## monoclinic yttrium scandium aluminum nitride (YScAlN$_{3}$) (C2/c)
revPBE results
remark: doubtful: it includes the strain energy of another functional's geometry
energy of mixing from Sc2AlN3 and Y2AlN3 in the Immm structure: 31.75 meV/atom